Within rev-vdW-DF2, Rh(CH3C(O)CHC(CH2)O)(CO)2 adsorbed on Si-terminated MnP-type RhSi(011) (axes b < a < c) is found to have a minimum adsorbate–surface Rh–Si distance of 2.37 Å, a shortest rhodium-rhodium bond from adsorbate to surface of 2.79 Å, a minimum adsorbate–surface C–Si distance of 1.96 Å, a minimum adsorbate–surface O–Si distance of 1.70 Å, a minimum adsorbate–surface C–Rh distance of 2.10 Å and a longest intra-adsorbate C-C bond length of 1.49 Å.